tetragonal VLaO₄ (I4₁/amd), (110)-oriented surface, 7.9 Å thick film / hybrid DFT (HSE06) / E_vac − E_CBM 3.76 eV
In2S2Se (C2), (100) surface, 19.8 Å film / PBEsol+D3(BJ) / E_vac − E_CBM 5.54 eV